(100)-oriented MnCoSn4 surface (I422, no. 97), 12.9 Å thin film by WC -> density of states within about 0.2 eV of the Fermi level 0.608 states/eV per atom, spin polarisation near the Fermi level -21.54 %, largest spin moment on one atom 3.362 μB
(110)-oriented Sc4RhGa3 surface (P4/mmm, no. 123), 4.7 Å thin film by HSE06 -> density of states within about 0.2 eV of the Fermi level 0.752 states/eV per atom
(100)-oriented TaNi7As2 surface (I4/mmm, no. 139), 7.3 Å thin film by HSE06 -> density of states within about 0.2 eV of the Fermi level 0.375 states/eV per atom
(10-10)-oriented GdPdSb surface (P6_3mc, no. 186), 15.8 Å thin film by BEEF-vdW -> density of states within about 0.2 eV of the Fermi level 0.441 states/eV per atom, spin polarisation near the Fermi level -25.92 %, largest spin moment on one atom 6.773 μB
ScPd5Zn4 (P4/mmm, no. 123) by HSE06 -> density of states within about 0.2 eV of the Fermi level 0.269 states/eV per atom
AuCu3-type UPb3 (Pm-3m) by LDA (VWN) (remark: not the ground state) -> density of states within about 0.2 eV of the Fermi level 2.624 states/eV per atom, mean Fermi velocity 1.401 10⁵ m/s, spin polarisation near the Fermi level 67.75 %, largest spin moment on one atom 2.193 μB; vs lab value: ordered moment = 1.7 μB (AuCu3 type, for U, neutron diffraction or Mössbauer)
Hf2Ge (I4/mcm), (100) surface, 9.8 Å film by GGA-PBEsol -> density of states within about 0.2 eV of the Fermi level 0.700 states/eV per atom
(010)-oriented Ca2Bi3 surface (C2/m, no. 12), 9.0 Å thin film by GGA-PBEsol -> density of states within about 0.2 eV of the Fermi level 0.516 states/eV per atom
Rh4Co (I4/m, no. 87) by HISS -> density of states within about 0.2 eV of the Fermi level 0.585 states/eV per atom, spin polarisation near the Fermi level -10.30 %, largest spin moment on one atom 2.536 μB
W2Rh3Zn (P4/mmm, no. 123) by GGA-PBEsol -> density of states within about 0.2 eV of the Fermi level 0.534 states/eV per atom, shear modulus (Hill average) 136.0 GPa, Young's modulus (Hill average) 348.7 GPa, elastic constant C11 518.0 GPa, elastic constant C12 110.4 GPa, elastic constant C13 199.2 GPa
(100)-oriented PuRu2Si2 surface (I4/mmm, no. 139), 8.2 Å thin film by GGA-PBEsol -> density of states within about 0.2 eV of the Fermi level 2.221 states/eV per atom, spin polarisation near the Fermi level 73.38 %
Hf2Nb3C2N3 (C2/m), (100) surface, 18.4 Å film by optB88-vdW -> density of states within about 0.2 eV of the Fermi level 0.442 states/eV per atom
MoNiB2, (001)-cut slab, ~13 Å thick, indexed on the ordered crystal's axes, outermost Ni replaced by Co by vdW-DF -> density of states within about 0.2 eV of the Fermi level 0.462 states/eV per atom, largest spin moment on one atom 0.008 μB
(10-10)-oriented Zr3Co2Cu3 surface (P-62m, no. 189), 17.0 Å thin film by HSEsol -> density of states within about 0.2 eV of the Fermi level 0.613 states/eV per atom
(100)-oriented YZrAs surface (I4/mmm, no. 139), 6.1 Å thin film by r²SCAN -> density of states within about 0.2 eV of the Fermi level 1.177 states/eV per atom
(11-20)-oriented WC-type hafnium monosulfide surface, 10.1 Å thin film by TASK -> density of states within about 0.2 eV of the Fermi level 0.428 states/eV per atom
Ni2GaP, (010) film, about 8 Å thick (on the ordered crystal's own axes) by LDA -> density of states within about 0.2 eV of the Fermi level 0.566 states/eV per atom
Ag4CuIn (P4/mmm, no. 123) by r²SCAN+D3(BJ) -> density of states within about 0.2 eV of the Fermi level 0.270 states/eV per atom
BaCoSi (P4/nmm, no. 129) by HSE03 -> density of states within about 0.2 eV of the Fermi level 0.459 states/eV per atom, spin polarisation near the Fermi level -35.56 %, largest spin moment on one atom 0.036 μB
(001)-oriented YRuO4 surface (P2_1/c, no. 14), 10.8 Å thin film by SCAN+rVV10 -> density of states within about 0.2 eV of the Fermi level 0.400 states/eV per atom
(010)-oriented Au4ZnGe surface (Fddd, no. 70), 4.5 Å thin film by HSE06 -> density of states within about 0.2 eV of the Fermi level 0.317 states/eV per atom
LaFeCN (P4/nmm, no. 129) by MS1 -> density of states within about 0.2 eV of the Fermi level 0.359 states/eV per atom
TaCoCuAl (P4mm), (110) surface, 9.9 Å film by HSE06 -> density of states within about 0.2 eV of the Fermi level 0.440 states/eV per atom
ZrMoN (P4/nmm, no. 129) by LDA -> density of states within about 0.2 eV of the Fermi level 0.442 states/eV per atom
RhSn (P6_3/mmc, no. 194) by HSE06 -> density of states within about 0.2 eV of the Fermi level 0.289 states/eV per atom, mean Fermi velocity 9.943 10⁵ m/s
(10-10)-oriented Ti3Mo3Ge2Si surface (P-62m, no. 189), 6.0 Å thin film by optPBE-vdW -> density of states within about 0.2 eV of the Fermi level 0.975 states/eV per atom
(10-10)-oriented ScZr3Ru4 surface (R-3m, no. 166), 6.6 Å thin film by HSEsol -> density of states within about 0.2 eV of the Fermi level 0.563 states/eV per atom
ScAg2Zn (Cmcm), (110) surface, 10.2 Å film by r²SCAN -> density of states within about 0.2 eV of the Fermi level 0.449 states/eV per atom
Pt2Ni3 (I4/mmm), (110) surface, 3.8 Å film by r²SCAN -> density of states within about 0.2 eV of the Fermi level 1.260 states/eV per atom, spin polarisation near the Fermi level -60.44 %, largest spin moment on one atom 1.030 μB
(100)-oriented Ru2Rh3Pt4 surface (C2/m, no. 12), 16.4 Å thin film by optB88-vdW -> density of states within about 0.2 eV of the Fermi level 1.446 states/eV per atom
Ta2Nb2CN (P3m1, no. 156) by r²SCAN -> density of states within about 0.2 eV of the Fermi level 0.381 states/eV per atom
(11-20)-oriented Y3C2 surface (R-3m, no. 166), 3.6 Å thin film by vdW-DF3-opt2 -> density of states within about 0.2 eV of the Fermi level 0.639 states/eV per atom